{"formula": "H1 Li1 Te1", "sg": "P21/m, No. 11", "xc": "DFT-PBEsol", "average of the 10 shortest interatomic distances from the Li site [Å]": 2.998}